{"formula": "yttrium replacing hafnium paired with a vacancy of oxygen at the 180-degree domain wall on (100) in polar orthorhombic (Pca21) HfO₂", "case": "with the tetragonal pattern kept and the polar layers in register, charge +1, defect at (0.5, 0, 0.5) and (0.25, -0.25, 0.75) of the non-polar parent's cell, 3-fold O site, one defect per 51 Å² of wall", "xc": "HSE06 on r2SCAN+rVV10 geometries", "remark": "not checked against measurements; uncorrected for its images' field, which can attract the wall", "magnitude of ΔE between the domains on either side of the wall [eV]": 0.127}
{"formula": "180° domain wall on (100) in ferroelectric orthorhombic Pca2_1 ZrO₂ with Y substituted for Zr at the wall", "case": "with the tetragonal pattern kept and the polar layers in register, charge -1, defect at (0, 0, 0) of the non-polar parent's cell, one defect per 51 Å² of wall", "xc": "r2SCAN+rVV10", "remark": "not checked against measurements; uncorrected for its images' field, which can attract the wall", "magnitude of ΔE between the domains on either side of the wall [eV]": 0.005}
{"formula": "interstitial O at the 180° domain wall on (010) in polar orthorhombic (Pca21) HfO2", "case": "with the tetragonal pattern reversed and the polar layers in register, which is locally Pbca, charge -2, defect at (0, 0, 0.5) of the non-polar parent's cell, one defect per 53 Å² of wall", "xc": "PBEsol on r2SCAN+rVV10 geometries", "remark": "not checked against measurements; the defect partly reverses its neighbours; the defect changes its form as the wall passes; uncorrected for its images' field, which can attract the wall", "magnitude of ΔE between the domains on either side of the wall [eV]": 0.000}
{"formula": "proton bonded to O at the 180° domain wall on (010) in polar orthorhombic (Pca2₁) ZrO₂", "case": "with the tetragonal pattern kept and the polar layers in register, charge +1, defect at (0.25, 0.75, 0.25) of the non-polar parent's cell, 3-fold O site, one defect per 54 Å² of wall", "xc": "r2SCAN on r2SCAN+rVV10 geometries", "remark": "not checked against measurements; the proton changes its anion as the wall passes; uncorrected for its images' field, which can attract the wall", "magnitude of ΔE between the domains on either side of the wall [eV]": 0.008}
{"formula": "Al in place of Hf paired with a vacancy of O at the 180° domain wall on (100) in polar orthorhombic (Pca21) HfO2", "case": "with the tetragonal pattern reversed and the polar layers in register, charge +1, defect at (0, 0, 0) and (0.25, -0.25, -0.25) of the non-polar parent's cell, 3-fold O site, one defect per 51 Å² of wall", "xc": "LDA on r2SCAN+rVV10 geometries", "remark": "not checked against measurements; the defect partly reverses its neighbours; the defect changes its form as the wall passes; uncorrected for its images' field, which can attract the wall", "magnitude of ΔE between the domains on either side of the wall [eV]": 0.581}
{"formula": "gadolinium replacing hafnium paired with a vacancy of oxygen at the 180-degree domain wall on (010) in polar orthorhombic (Pca21) Hf₀.₅Zr₀.₅O₂", "case": "with the tetragonal pattern reversed and the polar layers in register, which is locally Pbca, cations ordered in planes that alternate along c, charge +1, defect at (0, 0, 0) and (0.25, -0.25, -0.25) of the non-polar parent's cell, 3-fold O site, one defect per 53 Å² of wall", "xc": "HSE06 on r2SCAN+rVV10 geometries", "remark": "not checked against measurements; the defect partly reverses its neighbours; the defect changes its form as the wall passes; the defect's form is only metastable; uncorrected for its images' field, which can attract the wall", "magnitude of ΔE between the domains on either side of the wall [eV]": 0.254}
{"formula": "a vacancy of O at the 180° domain wall on (010) in polar orthorhombic (Pca21) Hf0.5Zr0.5O2", "case": "with the tetragonal pattern kept and the polar layers in register, cations ordered in planes that alternate along c, charge +2, defect at (0.25, 0.75, 0.25) of the non-polar parent's cell, 3-fold O site, one defect per 53 Å² of wall", "xc": "PBEsol on r2SCAN+rVV10 geometries", "remark": "not checked against measurements; uncorrected for its images' field, which can attract the wall", "magnitude of ΔE between the domains on either side of the wall [eV]": 0.001}
{"formula": "La_Hf at the head-to-tail 90° (011) DW in o-Hf₀.₅Zr₀.₅O₂ (Pca21)", "case": "a twin that exchanges b and c, by the operation (a,c,b), cations ordered in planes that alternate along a, charge -1, defect at (0, 0, 0) of the non-polar parent's cell, one defect per 75 Å² of wall", "xc": "HSE06 on r2SCAN+rVV10 geometries", "remark": "not checked against measurements; the periodic cell distorts the wall's potential step; uncorrected for its images' field, which can attract the wall", "magnitude of ΔE between the domains on either side of the wall [eV]": 0.001}
{"formula": "La_Hf at the head-to-tail 90° (011) DW in o-HfO₂ (Pca21)", "case": "a twin that exchanges b and c, by the operation (a,c,b), charge -1, defect at (0.5, 0.5, 0) of the non-polar parent's cell, one defect per 74 Å² of wall", "xc": "r2SCAN on r2SCAN+rVV10 geometries", "remark": "not checked against measurements; the two domains differ here, though by symmetry they shouldn't; the periodic cell distorts the wall's potential step; uncorrected for its images' field, which can attract the wall", "magnitude of ΔE between the domains on either side of the wall [eV]": 0.071}
{"formula": "Sr on the Al site at the 180° domain boundary on the (112̄0) plane in wurtzite AlN", "case": "the armchair inversion boundary, charge -1, one defect per 107 Å² of wall", "xc": "PBEsol on r2SCAN+rVV10 geometries", "remark": "not checked against measurements; uncorrected for its images' field, which can attract the wall", "magnitude of ΔE between the domains on either side of the wall [eV]": 0.000}
{"formula": "a proton bound to O at the head-to-tail 90° domain wall on (011) in polar orthorhombic (Pca21) HfO2", "case": "a twin that exchanges b and c, by the operation (a,c,b), charge +1, defect at (0.25, 0.75, 0.75) of the non-polar parent's cell, 3-fold O site, one defect per 74 Å² of wall", "xc": "PBEsol on r2SCAN+rVV10 geometries", "remark": "not checked against measurements; the periodic cell distorts the wall's potential step; uncorrected for its images' field, which can attract the wall", "magnitude of ΔE between the domains on either side of the wall [eV]": 0.002}
{"formula": "yttrium replacing hafnium paired with a vacancy of oxygen at the 180-degree domain wall on (100) in polar orthorhombic (Pca21) Hf₀.₅Zr₀.₅O₂", "case": "with the tetragonal pattern reversed and the polar layers in register, cations ordered in planes that alternate along c, charge +1, defect at (0, 0, 0) and (0.25, -0.25, 0.25) of the non-polar parent's cell, 3-fold O site, one defect per 51 Å² of wall", "xc": "r2SCAN+rVV10", "remark": "not checked against measurements; uncorrected for its images' field, which can attract the wall", "magnitude of ΔE between the domains on either side of the wall [eV]": 0.008}